Calculated properties

compound	space group	method	ΔH_mix relative to TlSe (I4/mcm) and TlS (I4/mcm) [meV atom⁻¹]
ordered TlSe₀.₅S₀.₅	Ima2, No. 46	rev-vdW-DF2	4.795